| Compound | Case | Functional | Remark | Infrared intensity (per cell, field normal to the surface) [km/mol] |
|---|---|---|---|---|
| α-cristobalite SiO$_{2}$(101) with a single-silanol density of 4.9 nm⁻² | band of the O-H stretch of weakly hydrogen-bonded OH bonded to Si (the higher in wavenumber of 2 such; one mode per cell) at the reacting site after the step Mg-O-H* + HfCl4 → Mg-O-HfCl3* + HCl (earlier: MgCp2 binds at O-H and loses Cp as CpH, then H2O replaces the grafted group's Cp with OH, releasing CpH), A$_{cell}$ = 1.6 nm² | r2SCAN+rVV10 | not checked against measurements; the product may have lower forms | 4.7 |
| Si(100)-(2×1):H with one H bonded to each Si of every dimer | band of the antisymmetric C-H stretch of CH3 bonded to O (4 modes per cell) at the reacting site after the step Si-H* + SiPh(OMe)3 → Si-SiPh(OMe)2* + MeOH, A$_{cell}$ = 1.2 nm² | DFT (PBEsol) | not checked against measurements; the product may have lower forms | 4.8 |